Computed values

When KSi2P3 (C2/c) is calculated with r2SCAN, the Eg (r2SCAN, no SOC) is 1.23 eV.
When Ag2MgSiSe3S (Cm) is calculated with r2SCAN, the Eg (r2SCAN, no SOC) is 1.36 eV.